formula & symmetry & case & functional & remark & result \\
\hline
free-standing monolayer phosphorene with an F adatom & - & - & dielectric-dependent range-separated hybrid r2SCAN & such values missed their lab check & transition level ε(+/0) measured from the VBM 0.74 eV; transition level ε(+/0) measured down from the CBM 1.41 eV; absolute (+1/0) transition level (vacuum level = 0) -5.02 eV; transition level ε(0/-) measured from the VBM 1.53 eV; transition level ε(0/-) measured down from the CBM 0.62 eV; absolute (0/-1) transition level (vacuum level = 0) -4.23 eV \\
formation of the Fe(CO)⁺/I⁻ ion pair in electron collisions with free FeI(CO) molecules & - & - & ωB97M-V//ωB97X-D3(BJ) & not checked against measurements; unsure, as CCSD(T) disagrees & thermochemical threshold E$_{th}$(0 K) 7.11 eV \\
the gas-phase dissociation InCl2(NSi2H6)⁻ → InCl(NSi2H6) + Cl⁻ & - & - & ωB97M-V//ωB97X-D3(BJ) & not checked against measurements & dissociation energy at 0 K 2.52 eV \\
hafnium mononitride & No. 225 & Pt substitutional on N (PtN), element-rich limits at μ$_{i}$ = μ$_{i}$(pure element) or where a vacancy formation energy reaches zero, other compounds neglected & PBEsol on r2SCAN geometries & not checked against measurements & solution energy of Pt under Hf-rich conditions, relative to bulk Pt 2.98 eV; solution energy of Pt under N-rich conditions, relative to bulk Pt 4.88 eV \\